Computed values

orthorhombic Ca2Si; DFT (r2SCAN); calculated E_gap: 0.5 eV [lab value: band gap 0.9 eV (298 K, from conductivity slope or optical absorption edge, not stated which)]
Rb2KZrSeClF4 (I4mm); diffusion Monte Carlo on cohesion (with LDA's fixed nodes, against r2SCAN); change in cohesive energy on going from DFT to diffusion QMC: 0.00 eV per atom